Simulation summary

According to DFT-HSE06, a Ba-on-Hf substitution adjacent to a Ta-on-Hf substitution in monoclinic HfO<sub>2</sub> (net spin 0 μB at charge +1 and 1 μB at charge 0) (remark: one charge is never the lowest (negative U); the host also self-traps holes; such energies were too low in their lab check) has a vertical valence-band-to-defect transition energy, initial charge +1 of 5.48 eV.

At the DD-r2SCAN level, a P-on-O substitution in rutile SnO<sub>2</sub> (P4<sub>2</sub>/mnm, no. 136) (net spin 0 μB at charge +7 and 1 μB at charge +6, in a metastable form at charge +6) (remark: it has rearranged away from the named sites; one charge is never the lowest (negative U); an unsure charge correction; such values missed their lab check) shows a vertical optical ionization energy, electron to the conduction band, initial charge state +6 of 3.08 eV and an E<sub>em</sub> for hole capture at q = +6 (vertical, if radiative) of 0.91 eV.

At the DFT-r2SCAN level, Mo on Ge's site in rutile GeO2 (P42/mnm) (net spin 2 μB at charge 0 and 3 μB at charge -1) (remark: one charge would lose its carrier to a band; such energies were too low in their lab check) shows a vertical optical ionization energy, electron to the conduction band, initial charge state -1 of 0.37 eV and an E<sub>em</sub> for hole capture at q = -1 (vertical, if radiative) of 2.14 eV.

According to DFT-r2SCAN, Tc on Si's site in β-Si3N4 (P63/m) (net spin 1 μB at charge -2 and 0 μB at charge -3, in a metastable form at charge -3) (remark: one charge is never the lowest (negative U); a lower electronic state was found; one charge would lose its carrier to a band; such energies were too low in their lab check) has a vertical optical ionization energy, electron to the conduction band, initial charge state -3 of 0.87 eV and an E<sub>em</sub> for hole capture at q = -3 (vertical, if radiative) of 4.12 eV.

At the HISS level, a H interstitial defect adjacent to interstitial O in bixbyite In<sub>2</sub>O<sub>3</sub> (net spin 1 μB at charge +2 and 0 μB at charge +1, in a metastable form at charge +1) (remark: the pair isn't bound at some charges; the host also self-traps holes; such values missed their lab check) shows a vertical valence-band-to-defect transition energy, initial charge +2 of 2.78 eV.

At the HISS level, a N-on-O substitution in rhombohedral LaAlO<sub>3</sub> (R-3c, no. 167) (net spin 1 μB at charge +2 and 2 μB at charge +1, in a metastable form at charge +1) (remark: one charge is never the lowest (negative U); such values missed their lab check) shows a vertical optical ionization energy, electron to the conduction band, initial charge state +1 of 2.50 eV and an E<sub>em</sub> for hole capture at q = +1 (vertical, if radiative) of 3.66 eV.

At the HISS level, C on O's site in monoclinic ZrO2 (P21/c) (on the O site with 4 Zr neighbours at a mean 2.21 Å, net spin 0 μB at charge 0 and 1 μB at charge -1, in a metastable form at charge 0) (remark: one charge is never the lowest (negative U); a lower electronic state was found; such values missed their lab check) shows a vertical optical ionization energy, electron to the conduction band, initial charge state -1 of 4.84 eV.

According to DFT-HSE06, F on O's site next to Hf on Si's site in α-quartz SiO2 (P3221) (net spin 0 μB at charge +1 and 1 μB at charge 0, in a metastable form at charge 0) (remark: it has rearranged away from the named sites; one charge is never the lowest (negative U); such energies were too low in their lab check) has a vertical optical ionization energy, electron to the conduction band, initial charge state 0 of 3.48 eV and an E<sub>em</sub> for hole capture at q = 0 (vertical, if radiative) of 4.35 eV.

According to DD-r2SCAN, a Ca-on-Ga substitution in β-Ga<sub>2</sub>O<sub>3</sub> (C2/m, no. 12) (on the Ga site with 6 O neighbours at a mean 2.00 Å, net spin 2 μB at charge +1 and 1 μB at charge 0, in a metastable form at charge 0) (remark: the host also self-traps holes; such values missed their lab check) has a vertical valence-band-to-defect transition energy, initial charge +1 of 2.66 eV.

At the DD-r2SCAN level, substitutional B adjacent to substitutional N in Ge (net spin 2 μB at charge -2 and 1 μB at charge -3) (remark: one charge is never the lowest (negative U); the spin is unsure; it has rearranged away from the named sites; the pair isn't bound at some charges; such values missed their lab check) shows a vertical optical ionization energy, electron to the conduction band, initial charge state -3 of 0.25 eV and an E<sub>em</sub> for hole capture at q = -3 (vertical, if radiative) of 0.45 eV.

According to DFT-r2SCAN, a Hg-on-Al substitution in sapphire (Al<sub>2</sub>O<sub>3</sub>) (net spin 0 μB at charge -1 and 1 μB at charge -2) (remark: such energies were too low in their lab check) has a vertical optical ionization energy, electron to the conduction band, initial charge state -2 of 2.03 eV and an E<sub>em</sub> for hole capture at q = -2 (vertical, if radiative) of 5.12 eV.

At the DFT-HSE06 level, an Al-on-Zr substitution adjacent to a H interstitial defect in HfZrO<sub>4</sub> (Pc, no. 7) (net spin 1 μB at charge +1 and 0 μB at charge 0) (remark: the same atoms are lower as another defect; the host also self-traps holes; such energies were too low in their lab check) shows a vertical valence-band-to-defect transition energy, initial charge +1 of 2.32 eV.